Simulation summary

N_O in a-InGaZnO4, at an O site originally bonded to Ga at 1.93 Å, Zn at 1.95 Å, Ga at 1.97 Å / r2SCAN (remark: a learned potential made the glass; not checked against measurements, and a related check on crystals missed; a single hole may be bound too weakly; one site in one model; includes a lasting rearrangement of the glass) / (+1/0) level's depth below the conduction band minimum: 0.90 eV / (+1/0) level relative to the valence band maximum: 0.64 eV